First-principles data

hexagonal Si₃N₄ (P6₃/m), β-Si₃N₄ structure, (112̄0)[0001] shear, other stress components relaxed by r²SCAN → d(Si–N) of the most stretched bond at shear strain γ = 17.5% 1.761 angstrom, d(Si–N) of the most stretched bond at shear strain γ = 21% 1.776 angstrom, d(Si–N) of the most stretched bond at shear strain γ = 24.5% 1.796 angstrom, d(Si–N) of the most stretched bond at shear strain γ = 26.2% 1.807 angstrom, d(Si–N) of the most stretched bond at shear strain γ = 28% 1.827 angstrom